Computed values

Q: What does GGA-PBE give for ZnCdW2O6 in No. 146 (at a pressure of 10 GPa)?
A: The density of states within about 0.2 eV of the Fermi energy is 0.443 states/eV per atom.

Q: What does PBEsol+D3 give for InAlSb2 in No. 160 (applied [1-100]–[0001] shear of +6.75%)?
A: The lowest optical phonon frequency at Γ (imaginary shown as negative) is 35.54 cm⁻¹.